Computed values

Crystal & System & Theory & Remark & ε(+1/0) − E_VBM, 4H-SiC [eV] & ε(0/-1) − E_VBM, 4H-SiC [eV] \\
\hline
a C dangling bond (backed by three Si) with added S near the interface of SiO2 on the polar faces of 4H-SiC & 0.9 Å into the 4H-SiC from interface 2, the C face, (000-1), of 4H-SiC against SiO2 & r2SCAN & one site in one model; a lower structure may be missing; its depth differs with its charge; the same calculation in HSE06 missed its lab check & 0.29 & 1.74 \\